Simulation summary

When SiHI2(ads) → SiI2(ads) + H(ads) on Mo3Si(110) (Si termination, N precoverage 14.8 nm⁻²) (A = 1.35 nm²) is calculated with harmonic transition-state theory on optB88-vdW//rev-vdW-DF2 (remark: the same calculation in rev-vdW-DF2 missed its lab check on clean surfaces' barriers; the surface itself rearranges; the layer rearranges into a lower form than its reference; the layer has a lower arrangement that the search missed; counts from the reactant's rearranged layer; the top may be too high, as its layer is in a higher form than the reactant's; may include a further rebuilding of the surface; the products may have a lower form, or attract), the log10 of the reverse rate coefficient in s⁻¹ per surface site at 300 °C, for unit coverages of the reacting species is 13.1.
When a gain peak (mostly the O-H stretch of weakly hydrogen-bonded OH bonded to Si) in the infrared difference spectrum (after less before, reacting groups only, field normal to the surface, 20 cm-1 line width) of the step Hf-O-H* + SiMe3(NMe2) → Hf-O-SiMe3* + HNMe2 (earlier: HfCl4 binds at O-H and loses Cl as HCl, then H2O replaces the grafted group's Cl with OH, releasing HCl (three times)) on α-cristobalite SiO2(101) slab bearing 4.9 single silanols (≡Si-OH) per square nanometer of surface (simulation cell of 1.6 nm²) is calculated with r2SCAN+rVV10 (remark: not checked against measurements; the product may have lower forms), the IR intensity gained per cell (single-line equivalent at equal height) is 74 km/mol.
We ran r2SCAN meta-GGA on a Ga atom (bonded to 4 O; 3.53 Å from the defect) (the higher in coupling of 2 such) at an O vacancy (charge +2; the missing O was bonded to 4 Ga; nearest metals Ga at 2.1 Å, Ga at 2.1 Å, Ga at 2.3 Å, Ga at 2.4 Å and Ga at 3.1 Å) in amorphous-phase Ga2O3 (remark: such values missed their lab check; a learned potential made the glass) and found that its NQCC C_Q for Ga-71 is 16.5 MHz and its EFG asymmetry parameter η is 0.64.
We ran HSE06 ΔSCF on r2SCAN+rVV10 geometries on a Cl atom (in AlCl2; bonded to Al, and to Hf of the surface) of reacted AlCl3 (split into AlCl2 (on Hf and O) and Cl (on Hf)) on bare m-HfO2(001) surface (surface coverage 0.95 nm⁻²) (remark: not checked against measurements; the surface is metastable, as it has a lower form; other products may be lower) and found that its Cl 2p3/2 binding energy minus that of Cl bonded to Al in gaseous AlCl3 is -2.04 eV.
We ran PBEsol on HSE06 geometries on In on Ga's site next to Zn on Ga's site in wurtzite GaN (P63mc) (charge 0, spin 1/2, about Cs symmetry, nucleus: Ga with 4 N at 1.93 to 1.96 Å, 5.04 Å from the atom with the most spin, mean of 2 alike) (remark: the isotropic part lacks core polarization) and found that its ⁶⁹Ga isotropic hyperfine coupling is -10.5 MHz and its axial hyperfine coupling constant b of ⁶⁹Ga (with A∥ = a + 2b) is 2.17 MHz.
When an O atom (bonded to 3 In and 1 Zn; to 3 In without the defect; 3.24 Å from the defect) at an O vacancy (charge 0; the missing O was bonded to 1 In and 2 Ga; nearest metals Ga at 1.6 Å, Ga at 1.6 Å, In at 2.9 Å, Ga at 3.1 Å and Zn at 3.1 Å) in amorphous In-Ga-Zn oxide (In:Ga:Zn = 1:2:1) is calculated with r2SCAN meta-GGA (remark: such values missed their lab check; a learned potential made the glass; the sign means little, as η is near 1), the ¹⁷O quadrupole coupling constant (C_Q) is -3.13 MHz and the EFG asymmetry parameter η is 0.93.
When a surface Al atom (bonded to 5 O, and to F of the adsorbate; level with the adsorbate-free surface's top heavy atom) beside reacted HF (split into F (on Al) and H (on O)) on pristine (1-102) facet of α-phase Al2O3 (surface coverage 0.82 nm⁻²) is calculated with r2SCAN ΔSCF on r2SCAN+rVV10 geometries (remark: its lab check passed, but had no case like this; its calibration, in a metal, may not carry over; other products may be lower), the Al 2p3/2 core ionization energy (relative to the vacuum level of the surface with no adsorbate, calibrated using one experimental peak) is 79.21 eV.
When a Ti atom (bonded to 4 O, and to O of the surface) of intact adsorbed Ti(OMe)4 on Ir(111) with one fcc-bound O atom per four top-layer Ir atoms (2×2 periodicity) (surface coverage 0.98 nm⁻²) is calculated with r2SCAN ΔSCF on r2SCAN+rVV10 geometries (remark: its lab check passed, but had no case like this; its calibration, in a metal, may not carry over; a bond of the surface opens; less sure for a transition metal in a compound), the BE(Ti 2p3/2) relative to the Fermi edge with single-line experimental calibration is 455.85 eV.
We ran HSE06 on r2SCAN geometries on a Zn atom (bonded to 4 O; 3.89 Å from the defect) at an O vacancy holding one H (charge +1; as H on metal; the missing O was bonded to 1 Ga and 3 Zn; nearest metals Ga at 1.7 Å, Zn at 2.2 Å, Zn at 2.3 Å, Zn at 2.6 Å and Zn at 3.4 Å) in amorphous Ga-Zn oxide (Ga:Zn = 1:2) (remark: such values missed their lab check; a learned potential made the glass) and found that its C_Q(⁶⁷Zn) is 24.0 MHz.
When the recoil ejection of H from the surface of Si(100)-(2×1):H surface (initially one H per dimer atom) with HF added at a coverage of 3.4 nm⁻² (outward normal impulse on the hydrogen atom, bound to 1 surface silicon atom and recessed 1.92 Å from the highest atom, 1.18 nm² simulation cell at 0 K) is calculated with r2SCAN meta-GGA, the H–Si internuclear separation for the bond holding it to the surface before the recoil is applied is 1.49 angstrom and the q(H) of the kicked atom (Bader partitioning, before recoil) is -0.60 e.
When iridium replacing molybdenum in C1 Mo2 (Pbcn) (chemical potentials bounded by the elemental phases or spontaneous vacancy formation, competing compounds not considered) is calculated with r2SCAN meta-GGA (remark: not checked against measurements), the heat of solution of bulk iridium at the Mo-rich limit is 1.19 eV and the heat of solution of bulk iridium at the C-rich limit is 0.94 eV.
When a hydrogen–tungsten defect pair (H(i)–W(Hf)) in Hf1 O4 Zr1 (Pc) (polar orthorhombic phase, Hf and Zr in alternate (001) planes, charge -1, spin 1, about C1 symmetry, nucleus: W with 1 H at 1.70 Å and 6 O at 2.05 to 2.20 Å, part of the defect and with the most spin) is calculated with HSE06 hybrid DFT, the net spin within the atom's Voronoi cell is 1.461 electrons, the PAW-sphere s spin population of the atom is 0.083 electrons, the net p-electron spin within the atom's projector augmented-wave sphere is 0.005 electrons, the integrated d spin density inside the atomic PAW sphere is 1.427 electrons and the atomic f spin population ρf (PAW sphere) is 0.001 electrons.
We ran r2SCAN+rVV10//rev-vdW-DF2 on O3 adsorbed on Ru(10-15) precovered with 1.2 dmbd per nm² (1.69 nm² cell, dmbd: 2,3-dimethylbutadiene) (remark: the same calculation in rev-vdW-DF2 missed its lab check on clean surfaces; includes a transfer of charge that depends on the cell, and is probably overstated; an adsorbed state may be short-lived; only a state on top of the layer, and a chemisorbed one may have been missed; it may split as it lands) and found that its ΔE_ads (negative for stable adsorption) is -0.83 eV.
When a Ga vacancy near the interface of SiO2 on the polar faces of GaN (6.0 Å into the GaN from interface 1, the Ga face, (0001), of GaN against SiO2, at a site bonded to 4 N, Fermi level at the VBM of GaN, against α-Ga) is calculated with HSE06 hybrid DFT (remark: one site in one model; the defect moves or rebonds away from this site; a hybrid's energy for a metal is a doubtful reference; not checked against measurements), the ΔHf (q = +2) is 5.71 eV and the ΔHf (q = +1) is 6.77 eV.
When platinum replacing zirconium in monoclinic ZrO2 (P2_1/c) (charge -3, spin 1/2, about C1 symmetry, nucleus: O with 3 Zr at 2.10 to 2.19 Å and 1 Pt at 2.33 Å, 2.33 Å from the atom with the most spin) is calculated with r2SCAN on HSE06 geometries (remark: this charge is never the stable one), the ¹⁷O quadrupolar coupling constant CQ is -1.74 MHz and the net spin within the atom's Voronoi cell is 0.149 electrons.
We ran rev-vdW-DF2 on the band of the symmetric N-H stretch of weakly hydrogen-bonded NH2 bonded to Si (one mode per cell) at the reacting site before the step N-H* + SiMe3(NMe2) → N-SiMe3* + HNMe2 on amorphous Si3N4 with 4.3 NH2/nm² and 4.3 NH/nm² (simulation cell of 1.2 nm²) (remark: one small patch, and a learned potential made the glass) and found that its bond length averaged over the stretching bonds is 1.026 angstrom.
We ran r2SCAN+rVV10 on r2SCAN geometries on brittle cleavage on a (100) plane containing an interstitial hydrogen layer in Mo (Im-3m) (hydrogen sheet concentration 5.03/nm², equivalent to 1 in every 2 primitive planar cells, neutral supercell, split at an interlayer distance of 1.58 Å) (remark: not checked against measurements; r2SCAN probably overstates the clean faces' magnetism) and found that its Griffith work of fracture after relaxation (both fracture surfaces together) is 6.34 J/m².
When the cleavage of Al(CH3)ClI* into Al(CH3)I* and Cl* on Al/Cu-terminated η2-CuAl(001) (setting with b shortest and a longest) is calculated with r2SCAN+rVV10//rev-vdW-DF2 (remark: the same calculation in rev-vdW-DF2 missed its lab check), the Ea from the adsorbed reactant is 0.51 eV and the saddle-point energy with respect to the gaseous reactant is -1.80 eV.
When an In atom (neighbours O at 2.06, 2.19, 2.24 and 2.32 Å; H at 1.73 Å; nearest metal Zn at 2.94 Å; 1.73 Å from the defect) at an O vacancy with one H 4.3 Å away (charge +1; as H on metal; the missing O was bonded to 3 Ga and 1 Zn; the metals nearest to the vacant site are Ga at 2.1 Å, Zn at 2.2 Å, Ga at 2.4 Å, Ga at 2.5 Å and Ga at 3.1 Å) in low-density amorphous InGaZnO4 (5.53 g/cm³) is calculated with r2SCAN meta-GGA (remark: such values missed their lab check, which had only other elements; a learned potential made the glass; the structure isn't a minimum in HSE06), the C_Q (e²qQ/h) of ¹¹⁵In is -315 MHz and the EFG asymmetry parameter η is 0.60.
When the removal of one surface atom as GaF3(g) on GaAs(110) surface carrying 17.7 adsorbed fluorine atoms per nm², with no adsorbates beforehand (cell area 1.35 nm²) is calculated with rev-vdW-DF2//r2SCAN+rVV10 (remark: not checked against measurements; a rebuilt layer, which a real surface needn't reach; an upper bound), the energy of removal at the most favourable site found, using surface ligands where any are needed is 2.67 eV.
We ran r2SCAN+rVV10 on the reaction Al-N + H2S → Al-SH + H-N of one molecule with one Al-N bond in vitreous AlN (at one 1.81 Å bond picked for a low transition state and for a low product, with the attacked Al bonded to 4 N, and the leaving N to 4 Al at angles of 86°, 109° and 126° to the bond, before the molecule comes) (remark: a learned potential made the glass) and found that its Bader charge on Al at the site of attack is 2.39 e and its atoms-in-molecules (AIM) net charge of the leaving nitrogen is -2.38 e.
We ran harmonic transition-state theory on rev-vdW-DF2 on the reaction Al(CH3)(Cp)* → Al(Cp)* + CH3* on Al-terminated Ni2Al3(10-11) (remark: this method missed its lab check on barriers; the barrier may be too low, as DFT didn't follow the whole path) and found that its log10 of the forward rate constant in s⁻¹ at 200 °C is 9.5, its log10 of the forward rate constant in s⁻¹ at 300 °C is 10.3, its log10 of the forward rate constant in s⁻¹ at 400 °C is 11.0 and its log10 of the reverse rate coefficient in s⁻¹ per surface site at 300 °C, for unit coverages of the reacting species is 5.6.
When an O atom (bonded to 1 H at 1.01 Å and 2 Al at 1.75 to 1.85 Å; bonded to the added H; 2.3 Å into the amorphous Al2O3 from the interface) at an O vacancy with added 2 H (charge +4; 2.0 Å into the amorphous Al2O3 from the interface) in a stack of bilayer of a-Al2O3 on top of a-SiO2 is calculated with r2SCAN ΔSCF on HSE06 geometries (remark: atoms' shifts narrowly missed their lab check; one small model of the interface; includes a wider rearrangement of the stack; an unsure alignment; atoms move off their sites; the passivant doesn't stay bonded at the defect), the change in the same atom's O 1s binding energy on introducing the defect is 3.84 eV.